Simulation summary

Formula & Symmetry & Case & Method & Remark & Result & experimental value \\
\hline
trigonal Ba3Mg2Cu2As4 & P-3m1, trigonal & +2% uniaxial strain along [11-20] & PET-OMAD-S (machine-learned potential) & - & volume 25.5 Å³ per atom & - \\
rhombohedral Cd2Zn2STe3 & R3m, rhombohedral & on the lattice of Hg2Zn2STe3 & B1WC & - & theoretical smallest direct gap 0.918 eV & - \\
SnTe & I4/mmm & - & r2SCAN+rVV10 & - & theoretical band gap 0.00 eV & SnTe (NaCl type, Fm-3m): band gap 0.18 eV (at L) \\
orthorhombic FeCo3Ni4 & Immm, orthorhombic & - & PBEsol+SOC & - & density of states within about 0.2 eV of the Fermi level 1.115 states/eV per atom; largest spin moment on one atom 2.610 μB; largest orbital moment on one atom, in size 0.082 μB & - \\
tetragonal Mg5CoNi2O8 & P4/mmm, tetragonal & - & MACE-MPA-0 (machine-learned potential) & not the ground state & lowest optical phonon at the zone centre (negative if imaginary) 122.8 cm⁻¹ & - \\
rhombohedral SrAsH & R3m, rhombohedral & +1.5% biaxial strain in the (0001) plane & r2SCAN-L & - & hole mass (harmonic mean over directions) 0.306 m_e; median energy of the optical transitions 4.356 eV; energy relative to the unstrained cell 2.004 meV/atom; mean in-plane stress, positive in tension 1.067 GPa & - \\
rhombohedral CdSe (cadmium selenide) & R-3m, rhombohedral & - & rev-vdW-DF2 & - & bulk modulus 26 GPa & CdSe (P63mc): bulk modulus 53 GPa \\
wurtzite-stannite Cu2HgGeS4 & Pmn21 & at 8 GPa & r2SCANh & - & theoretical smallest direct gap 1.381 eV & Cu2HgGeS4 (high-temperature orthorhombic, Pmn21) at ambient pressure: band gap 1.6 eV \\
orthorhombic B4BiAsSb2 & Amm2, orthorhombic & +1.6% biaxial strain in the (001) plane, other dimensions held & HLE17 & - & median energy of the optical transitions 4.458 eV & - \\
orthorhombic Mn4P2O9 & Pnma, orthorhombic & - & DFT (PBEsol) & - & mean electron effective mass 4.90 electron masses & - \\
orthorhombic HfSnMgN & Cmcm, orthorhombic & on the lattice of HfSnZnN & DFT (PBEsol) & - & density of states within about 0.2 eV of the Fermi level 0.285 states/eV per atom & - \\
rhombohedral Mo4Se3 & R-3m, rhombohedral & - & DFT (r2SCAN) & - & density of states within about 0.2 eV of the Fermi level 0.497 states/eV per atom & - \\
monoclinic Ga6N3As2Sb & Cm, monoclinic & - & DFT (r2SCAN) & - & density of states within about 0.4 eV of the Fermi level 0.075 states/eV per atom & - \\
carbon dioxide-III & - & +2.4% uniaxial strain along [100] & HSE06+D3 & - & theoretical band gap 8.34 eV & - \\
hexagonal TiBi & P63/mmc, hexagonal & started as NiAs type & DFT (r2SCAN) & - & volume 23.9 Å³ per atom & - \\
cubic Zr3Ru & Pm-3n, cubic & - & hybrid DFT (HSE06) & - & theoretical band gap 0.00 eV & - \\